DFT results

formula, space group, method, remark, E_f [eV per atom]
AuHfN, "I4/mmm, no. 139", DFT (r2SCAN), -, -1.29
Ag3Cu7, P4/mmm, PET-MAD-S 1.6 (machine-learned potential), -, 0.05
Sr₃NaSb₂H, "Immm, no. 71", r2SCAN+D3(BJ)+SOC, doubtful: it includes the strain energy of another functional's geometry, -1.08
GaKSe₂, "C2/c, no. 15", PET-OMat-S+D3(BJ) (machine-learned potential), -, -0.93